DFT results

GGA-PBEsol gives HoRu2Ge2(100) surface in #139 (film 4.2 angstroms in thickness) a ⟨d_NN⟩ of 2.541 Å, a distance between the top and bottom atomic planes of the slab of 2.915 Å and a minimum nearest-neighbour distance of 2.486 Å.